r2SCAN predicts that LaYCu2Ge2 in P-3m1 (remark: metallic, and in good metals electrons carry most of the heat) has a K/G of 1.59, a longitudinal sound velocity of 4.95 km s⁻¹, a sound velocity v_T (shear mode) of 2.90 km s⁻¹, an average acoustic velocity of 3.21 km s⁻¹, a Debye temperature θ_D of 350 K and a theoretical minimum κ_L of 0.80 W/(m K).
r2SCAN predicts that La2MgCu4Zn3 in P-4m2 has an abs(C_Q) for Mg of 1.79 MHz and a max. NQR freq. (Mg) of 0.536 MHz.
r2SCAN+rVV10 predicts that HgNpSnBr6 in P312 has a formation enthalpy of -1.1 eV atom⁻¹.
r2SCAN predicts that Zr6IrSn in Pm-3 has a density of electronic states at ε_F of 1.23 per eV per atom.
r2SCAN+rVV10 gives cubic rubidium hexabromostannate a V_zz(Rb) of 0.00 ×10²¹ V/m², a V_zz(Sn) of 0.00 ×10²¹ V/m², a V_zz(Br) of 35.4 ×10²¹ V/m², a bromine electric field gradient (EFG) asymmetry parameter of 0.00, an abs(C_Q) for Br of 264 MHz and a max. NQR freq. (Br) of 132 MHz.
r2SCAN predicts that La2Zn4SnGe3 in P-4m2 has a Sn 5s orbital occupancy per atom of 1.5, a centre of gravity of the occupied Sn 5s states with respect to the Fermi energy of -8.00 eV, a Sn 5p orbital occupancy per atom of 3.1, a centre of gravity of the occupied Sn 5p states with respect to the Fermi energy of -3.65 eV, a Ge 4s orbital occupancy per atom of 1.6 and a centre of gravity of the occupied Ge 4s states with respect to the Fermi energy of -9.13 eV.
r2SCAN gives Hf2NbVGe2 in Immm a density of electronic states at ε_F of 0.42 per eV per atom.
r2SCAN gives Zr2Ta3W in R-3m an absorption cross section per unit volume of a small sphere in water from 400 to 700 nm of 10 μm²/μm³ and an absorption cross section per unit volume of a small sphere in water from 700 to 1350 nm of 4.8 μm²/μm³.
r2SCAN+rVV10 predicts that CsLaIn2Cl6 in R3 has a formation enthalpy of -1.9 eV atom⁻¹.
r2SCAN shifted to the HSE06 gap gives Ba6Fe25S27 in P-4m2 an ordinary index n_o at 589 nm (E ⊥ c) of 3.15 and a refractive index for 589 nm light polarised parallel to the c-axis of 2.24.
r2SCAN+rVV10 gives RaTeSe2 in Pm a L* of 61, an a* (CIELAB colour) of 4, a b* of 6 and a CIELAB chroma C* of 7.
r2SCAN+rVV10 predicts that C22H28MgN2O10 in P-1 has an electron effective mass along c of 3.7 m0 and an effective mass of electrons (20° from the normal to the a–c plane) of 38 m0.
r2SCAN predicts that CuSb2S4 in Fd-3m has an interband part of Im ε(ω) at a photon energy of 0.5 eV of 15, an interband part of Im ε(ω) at a photon energy of 0.75 eV of 9.2, an interband part of Im ε(ω) at a photon energy of 1 eV of 4.7, an interband part of Im ε(ω) at a photon energy of 1.25 eV of 2.9, an interband part of Im ε(ω) at a photon energy of 1.5 eV of 2.7 and an interband part of Im ε(ω) at a photon energy of 2 eV of 5.5.
r2SCAN predicts that Sr3BiO3Cl3 in Pnma has an average QTAIM charge of Sr of 1.63 e, an average QTAIM charge of Bi of 1.70 e, an average QTAIM charge of O of -1.36 e and an average QTAIM charge of Cl of -0.84 e.
r2SCAN predicts that Mg3Au4Ga2 in C2/m has a R at λ = 450 nm of 70 %, a R at λ = 550 nm of 69 %, a R at λ = 633 nm of 72 % and a R at λ = 650 nm of 72 %.
r2SCAN gives Ti10NiSnSb4 in I422 a density of electronic states at ε_F of 0.72 per eV per atom.
r2SCAN gives CrRuIr2 in P4/mmm a product of resistivity and electron mean free path along the least favourable axis of 6.77 ×10⁻¹⁶ Ω m² and a spin polarization P of the electric current of 27 %.
r2SCAN predicts that Ba4Au2N in P2_1/m has a calculated band gap of 0.0 eV.
r2SCAN gives La8Cu2In in C2/m an elastic constant C44 of 18.4 GPa, an elastic constant C55 of 8.9 GPa, an elastic constant C66 of 24.4 GPa, an elastic constant C15 of -1.9 GPa, an elastic constant C25 of -4.3 GPa and an elastic constant C35 of -1.8 GPa.
r2SCAN gives AgMg2WO6 in P1 a K/G of 2.41, a longitudinal sound velocity of 5.65 km s⁻¹, a sound velocity v_T (shear mode) of 2.92 km s⁻¹, an average acoustic velocity of 3.27 km s⁻¹, a Debye temperature θ_D of 433 K and a theoretical minimum κ_L of 1.3 W/(m K).
r2SCAN predicts that YZnAl in C2/m has a formation enthalpy of -0.5 eV atom⁻¹.
r2SCAN+U+rVV10 gives Ti3TeCl7 in P3m1 an abs(m_spin) on Ti (SOC) of 0.86 μB and a net μ_spin (SOC) of 3.00 μB per formula unit.
r2SCAN predicts that Ra(XeF2)5(AsF6)2 in Fmmm has a calculated smallest direct band-gap energy E_g,dir of 3.50 eV and a calculated fundamental gap including spin–orbit effects of 3.25 eV.
r2SCAN predicts that LiHfSnS4 in Imma has a wavelength of the dip in reflectivity of 420 nm and a reflectance at the dip minimum of 21 %.
r2SCAN predicts that Ti2PdCu3Al2 in P-4m2 has a calculated band gap of 0.0 eV.
r2SCAN predicts that RhPdSn4 in P4/mmm has a distance between the nearest rhodium and tin atoms of 2.76 Å and a distance between the nearest palladium and tin atoms of 2.79 Å.
r2SCAN gives LiNp2VO8 in Cmmm a N(E_F) with SOC of 0.16 per eV per atom.
r2SCAN+rVV10 shifted to the HSE06 gap gives PrNdO2Br2 in P4mm a refractive index in the long-wavelength limit of 2.08, a high-frequency dielectric constant of 4.31, an index of refraction at 589 nm of 2.12, a birefringence Δn at long wavelengths of 0.051, a Δn(589 nm) of 0.053 and an Abbe number of 35.
r2SCAN predicts that YRhGe2 in Immm has a Drude plasma frequency of 3.21 eV, a root mean square (RMS) electron velocity on the Fermi surface of 5.50 ×10⁵ m/s, a ρ_0 × λ of 27.1 ×10⁻¹⁶ Ω m², a lowest free-carrier plasma energy of 1.89 eV, a maximum plasma frequency of 4.80 eV and a ρλ along the most favorable axis of 12.7 ×10⁻¹⁶ Ω m².
r2SCAN shifted to the HSE06 gap predicts that cesium cyanate (CsOCN) in Ima2 has a refractive index at 589 nm for light polarized along a of 1.51, a refractive index along the b axis at 589 nm of 1.66 and a refractive index for 589 nm light polarised parallel to the c-axis of 1.67.
r2SCAN gives MoMn2P in Cmcm a distance between the nearest manganese and phosphorus atoms of 2.34 Å and a distance between the nearest molybdenum and phosphorus atoms of 2.53 Å.
r2SCAN+rVV10 gives C5H12CuIN2S in P-1 an elastic constant C24 of 3.7 GPa, an elastic constant C25 of -0.2 GPa, an elastic constant C26 of -0.2 GPa, an elastic constant C34 of 0.8 GPa, an elastic constant C35 of 2.3 GPa and an elastic constant C36 of 1.3 GPa.